DFT results

Q: What does MACE-MPA-0 (machine-learned potential) give for Cd_i (q = 0) in tetragonal Cd3Se2Te (I-4m2, No. 119) (relative to the pure elements, supercell of 30 atoms)?
A: The defect formation energy is 1.48 eV.

Q: What does SevenNet-0 (machine-learned potential) give for a neutral Ni-on-S antisite in Ta3NiS6 (P6322) (40-atom cell, from the pure elements)?
A: The defect formation energy is 2.33 eV.

Task: estimate the SevenNet-0 (machine-learned potential) result for V_F (q = 0) (3-fold site) in orthorhombic RbIO2F2 (Pca21, No. 29) (relative to the pure elements, supercell of 24 atoms).
Answer: defect formation energy 2.96 eV

Task: estimate the r²SCAN result for I_Br (q = 0) (5-fold site) in tetragonal Rb2MoBr5I (I4mm, No. 107) (relative to the pure elements, supercell of 36 atoms).
Answer: defect formation energy 0.53 eV

Task: estimate the r2SCAN+D3(BJ)-ATM result for He_i (q = 0) in ReO3-type AlF3 (64-atom host supercell, Al-rich regime).
Answer: defect formation energy 0.11 eV

Task: estimate the SevenNet-l3i5 (machine-learned potential) result for Al_Ni (q = 0) in rhombohedral NiAgCu4Al2 (R3m, No. 160) (relative to the pure elements, supercell of 32 atoms).
Answer: defect formation energy -0.04 eV

Task: estimate the r2SCAN+SOC result for La_i (q = 0) in tetragonal La2Au4InGa3 (P-4m2, No. 115) (relative to the pure elements, supercell of 30 atoms) (remark: doubtful: it includes the strain energy of another functional's geometry).
Answer: defect formation energy 2.08 eV

Q: What does HSE give for V_Zn (q = 0) in tetragonal TiRuZn (I4mm, No. 107) (relative to the pure elements, supercell of 27 atoms) (remark: doubtful: it includes the strain energy of another functional's geometry)?
A: The defect formation energy is 2.64 eV.

Task: estimate the MS1 result for In_Al (q = 0) in orthorhombic InGaAl2P4 (Pmm2, No. 25) (relative to the pure elements, supercell of 64 atoms) (remark: doubtful: it includes the strain energy of another functional's geometry).
Answer: defect formation energy 1.23 eV

Q: What does SevenNet-l3i5 (machine-learned potential) give for V_Ti (q = 0) in cubic TiMn4Sn (F-43m, No. 216) (relative to the pure elements, supercell of 24 atoms)?
A: The defect formation energy is 2.60 eV.

Q: What does HSE give for C_N (q = 0) (site 2 of 2) in trigonal Nb8CN3 (P-3m1, No. 164) (relative to the pure elements, supercell of 48 atoms) (remark: doubtful: it includes the strain energy of another functional's geometry)?
A: The defect formation energy is 0.56 eV.

Q: What does r2SCAN+rVV10 give for a neutral N vacancy (site 2 of 3) in Mg2MnGaN4 (Pmn21) (32-atom cell, from the pure elements)?
A: The defect formation energy is 2.21 eV.